We ran r²SCAN on Cs3Ag2Cl3Br2 (I4/mmm) and found that its m$_h$* (harmonic average over directions) is 0.998 m₀.
We ran PBEsol on a (110)-oriented surface of tetragonal V$_4$CrMn$_3$ (P4/mmm, #123) (8.0 Å slab) and found that its surface energy is 3.42 J m-2.